transition-state theory on ωB97M-V//r2SCAN+rVV10 predicts that the reaction [C2H5O]* + MoOCl4 → Cl* + [C2H5O]MoOCl3 at a full inhibitor layer of ethanol (bound by EtOH + OH* → C2H5O* + H2O; 3.4 per nm²), less one molecule per cell, on amorphous SiO₂ surface with an OH density of 4.1 nm⁻² (1.45 nm² cell, gas at 10 Pa) (remark: not checked against measurements; one patch of a glass that a learned potential made; the slab has a lower form; with estimated vibrations) has a log10 of the site-normalised net rate (s⁻¹) at 250 °C, parallel reactions not considered of -4.4, a log10 of the site-normalised net rate (s⁻¹) at 400 °C, parallel reactions not considered of -3.7 and a log10 of the site-normalised net rate (s⁻¹) at 550 °C, parallel reactions not considered of -3.2. transition-state theory on rev-vdW-DF2//r2SCAN+rVV10 gives the reaction HfI4 → HfI3* + I* at a full inhibitor layer of ethanol (bound by EtOH → C2H5O* + ½ H2; 5.7 per nm²) on clean (0001) surface of ruthenium (1.57 nm² cell, gas at 10 Pa) (remark: not checked against measurements; a product has no bond to the surface, and might desorb; from a constrained structure, not a true saddle; includes a rearrangement of the surface; other bonds change too; the inhibitors move aside, over an unknown barrier; the top may be a constrained point on the way into the layer; with estimated vibrations) a log10 of the site-normalised net rate (s⁻¹) at 150 °C, parallel reactions not considered of -11.0, a log10 of the site-normalised net rate (s⁻¹) at 250 °C, parallel reactions not considered of -9.0 and a log10 of the site-normalised net rate (s⁻¹) at 350 °C, parallel reactions not considered of -7.7. transition-state theory on r2SCAN+rVV10 gives the reaction MoCl5 → MoCl4* + Cl* at a full inhibitor layer of trichloro(propyl)silane (bound by Si(nPr)Cl3 → SiC3H7* + 3 Cl*; 1.3 per nm²) on bare W(110) (1.48 nm² cell, gas at 10 Pa) (remark: not checked against measurements; from a constrained structure, not a true saddle; other bonds change too; the inhibitors move aside, over an unknown barrier; with estimated vibrations) a log10 of the site-normalised net rate (s⁻¹) at 250 °C, parallel reactions not considered of 4.1, a log10 of the site-normalised net rate (s⁻¹) at 400 °C, parallel reactions not considered of 4.1 and a log10 of the site-normalised net rate (s⁻¹) at 550 °C, parallel reactions not considered of 4.0. transition-state theory on r2SCAN+rVV10 predicts that the reaction C5H15N2Si* + H* → CH4 + C4H12N2Si* at a full inhibitor layer of tris(dimethylamino)(methyl)silane (bound by SiMe(NMe2)3 + H* → SiC5H15N2* + C2H7N; 1.8 per nm²) on amorphous Al₂O₃ surface with an OH density of 7.2 nm⁻² (1.11 nm² cell) (remark: this method missed its lab check on layers' densities and losses; one patch of a glass that a learned potential made; the slab has a lower form; with estimated vibrations) has a log10 of the site-normalised net rate (s⁻¹) at 150 °C, parallel reactions not considered of -4.6, a log10 of the site-normalised net rate (s⁻¹) at 250 °C, parallel reactions not considered of -1.1, a log10 of the site-normalised net rate (s⁻¹) at 350 °C, parallel reactions not considered of 1.4 and a log10 of the site-normalised net rate (s⁻¹) at 450 °C, parallel reactions not considered of 3.1. transition-state theory on optB88-vdW//r2SCAN+rVV10 predicts that the reaction [C4H9S]* + Hf(NEtMe)4 → NEtMe* + [C4H9S]Hf(NEtMe)3 (Hf(NEtMe)4 = tetrakis(ethylmethylamido)hafnium) at a full inhibitor layer of butanethiol (bound by BuSH + OH* → C4H9S* + H2O; 3.3 per nm²) on amorphous HfO₂ surface with an OH density of 6.7 nm⁻² (1.19 nm² cell, gas at 10 Pa) (remark: not checked against measurements; from a constrained structure, not a true saddle; one patch of a glass that a learned potential made; with estimated vibrations) has a log10 of the site-normalised net rate (s⁻¹) at 150 °C, parallel reactions not considered of -7.0, a log10 of the site-normalised net rate (s⁻¹) at 250 °C, parallel reactions not considered of -7.1 and a log10 of the site-normalised net rate (s⁻¹) at 350 °C, parallel reactions not considered of -7.1. transition-state theory on rev-vdW-DF2//r2SCAN+rVV10 predicts that the reaction Ru(EtCp)2 → C14H17Ru* + H* (by C-H scission; Ru(EtCp)2 = bis(ethylcyclopentadienyl)ruthenium) at a full inhibitor layer of acetylacetone (enol) (bound by Hacac → C5H7O2* + ½ H2; 2.7 per nm²) on clean (0001) surface of cobalt (1.47 nm² cell, gas at 10 Pa) (remark: not checked against measurements; assumes that the H is carried off; the inhibitors move aside, over an unknown barrier; with estimated vibrations) has a log10 of the site-normalised net rate (s⁻¹) at 150 °C, parallel reactions not considered of -24.1, a log10 of the site-normalised net rate (s⁻¹) at 250 °C, parallel reactions not considered of -19.8 and a log10 of the site-normalised net rate (s⁻¹) at 350 °C, parallel reactions not considered of -16.8. transition-state theory on optB88-vdW//r2SCAN+rVV10 predicts that the reaction HfCpCl3 → C5H4Cl3Hf* + H* (by C-H scission; HfCpCl3 = trichloro(cyclopentadienyl)hafnium) on bare Mo(110) (1.12 nm² cell, gas at 10 Pa) (remark: r2SCAN+rVV10 missed its lab check on sticking probabilities; a lower path may exist; assumes that the H is carried off; other bonds change too; the adsorbed molecule has a nearly broken bond; with estimated vibrations) has a log10 of the site-normalised net rate (s⁻¹) at 150 °C, parallel reactions not considered of 4.1, a log10 of the site-normalised net rate (s⁻¹) at 250 °C, parallel reactions not considered of 4.1, a log10 of the site-normalised net rate (s⁻¹) at 350 °C, parallel reactions not considered of 4.1 and a log10 of the site-normalised net rate (s⁻¹) at 450 °C, parallel reactions not considered of 4.0. transition-state theory on r2SCAN+rVV10 gives the reaction RuO4 → RuO3* + O* at a full inhibitor layer of benzenethiol (bound by PhSH → C6H5S* + ½ H2; 2.8 per nm²), less one molecule per cell, on bare TiN(100) (1.78 nm² cell, gas at 10 Pa) (remark: not checked against measurements; from a constrained structure, not a true saddle; other bonds change too; the inhibitors move aside, over an unknown barrier; with estimated vibrations) a log10 of the site-normalised net rate (s⁻¹) at 150 °C, parallel reactions not considered of 4.3, a log10 of the site-normalised net rate (s⁻¹) at 250 °C, parallel reactions not considered of 4.3 and a log10 of the site-normalised net rate (s⁻¹) at 350 °C, parallel reactions not considered of 4.2. transition-state theory on r2SCAN+rVV10 predicts that the reaction N-H* + MoO2Cl2 → N-MoO2Cl* + HCl at a full inhibitor layer of 1,2,4-triazole (bound by triazole + NH2* → C2H2N3* + NH3; 3.4 per nm²), less one molecule per cell, on non-crystalline Si₃N₄ with 4.3 surface NH₂ and 4.3 surface NH per square nanometer (1.16 nm² cell, gas at 10 Pa) (remark: not checked against measurements; its edge-sharing tetrahedra may be unusually reactive; one patch of a glass that a learned potential made; the slab has a lower form; with estimated vibrations) has a log10 of the site-normalised net rate (s⁻¹) at 250 °C, parallel reactions not considered of -3.5, a log10 of the site-normalised net rate (s⁻¹) at 400 °C, parallel reactions not considered of -2.6 and a log10 of the site-normalised net rate (s⁻¹) at 550 °C, parallel reactions not considered of -2.3. transition-state theory on optB88-vdW//r2SCAN+rVV10 predicts that the reaction H2 → H* + H* on bare WC(0001), ending in W (0.88 nm² cell, gas at 10 Pa) (remark: r2SCAN+rVV10 missed its lab check on barriers; assumes that the H is carried off) has a log10 of the site-normalised net rate (s⁻¹) at 150 °C, parallel reactions not considered of 5.1, a log10 of the site-normalised net rate (s⁻¹) at 250 °C, parallel reactions not considered of 4.9, a log10 of the site-normalised net rate (s⁻¹) at 350 °C, parallel reactions not considered of 4.6 and a log10 of the site-normalised net rate (s⁻¹) at 450 °C, parallel reactions not considered of 4.5. transition-state theory on HSE06-D3(BJ)//r2SCAN+rVV10 gives the reaction RuCp2 → Ru(C5H5)* + C5H5* (RuCp2 = bis(cyclopentadienyl)ruthenium) on amorphous WO3 with 4.1 OH per nm² (a model of tungsten's native oxide) (1.46 nm² cell, gas at 10 Pa) (remark: r2SCAN+rVV10 missed its lab check on sticking probabilities; an upper limit; from a constrained structure, not a true saddle; one patch of a glass that a learned potential made; the product can fall back, so it assumes a further step that takes 1 s; with estimated vibrations) a log10 of the site-normalised net rate (s⁻¹) at 150 °C, parallel reactions not considered of -36.4, a log10 of the site-normalised net rate (s⁻¹) at 250 °C, parallel reactions not considered of -31.9, a log10 of the site-normalised net rate (s⁻¹) at 350 °C, parallel reactions not considered of -28.9 and a log10 of the site-normalised net rate (s⁻¹) at 450 °C, parallel reactions not considered of -26.7. transition-state theory on rev-vdW-DF2//r2SCAN+rVV10 predicts that the reaction [C6H5S]* + HfCl4 → Cl* + [C6H5S]HfCl3 at a full inhibitor layer of benzenethiol (bound by PhSH → C6H5S* + ½ H2; 5.4 per nm²), less one molecule per cell, on clean (111) surface of copper (1.48 nm² cell, gas at 10 Pa) (remark: not checked against measurements; from a constrained structure, not a true saddle; the products lie above the transition state; the top may be a constrained point on the way into the layer; with estimated vibrations) has a log10 of the site-normalised net rate (s⁻¹) at 150 °C, parallel reactions not considered of -11.2, a log10 of the site-normalised net rate (s⁻¹) at 250 °C, parallel reactions not considered of -9.0 and a log10 of the site-normalised net rate (s⁻¹) at 350 °C, parallel reactions not considered of -7.6. transition-state theory on rev-vdW-DF2//r2SCAN+rVV10 gives the reaction [C6H5N]H* + Ru(EtCp)2 → [C6H5N]Ru(EtCp)* + EtCpH (Ru(EtCp)2 = bis(ethylcyclopentadienyl)ruthenium) at a full inhibitor layer of aniline (bound by aniline + OH* → C6H6N* + H2O; 2.3 per nm²), less one molecule per cell, on hydroxylated m-ZrO₂(1̄11) with 4.5 bridging OH/nm² (1.33 nm² cell, gas at 10 Pa) (remark: not checked against measurements; with estimated vibrations) a log10 of the site-normalised net rate (s⁻¹) at 150 °C, parallel reactions not considered of -24.0, a log10 of the site-normalised net rate (s⁻¹) at 250 °C, parallel reactions not considered of -19.8 and a log10 of the site-normalised net rate (s⁻¹) at 350 °C, parallel reactions not considered of -16.9. transition-state theory on HSE06-D3(BJ)//r2SCAN+rVV10 gives the reaction Ru(tmm)(CO)3 → Ru(tmm)(CO)2* + CO (Ru(tmm)(CO)3 = tricarbonyl(trimethylenemethane)ruthenium) on a-Si₂N₂O with NH₂, OH and NH surface densities of 1.7, 3.4 and 3.4 nm⁻² (1.18 nm² cell, gas at 10 Pa) (remark: r2SCAN+rVV10 missed its lab check on sticking probabilities; its edge-sharing tetrahedra may be unusually reactive; one patch of a glass that a learned potential made; the slab has a lower form; with estimated vibrations) a log10 of the site-normalised net rate (s⁻¹) at 150 °C, parallel reactions not considered of -12.0, a log10 of the site-normalised net rate (s⁻¹) at 250 °C, parallel reactions not considered of -9.7, a log10 of the site-normalised net rate (s⁻¹) at 350 °C, parallel reactions not considered of -8.1 and a log10 of the site-normalised net rate (s⁻¹) at 450 °C, parallel reactions not considered of -7.0.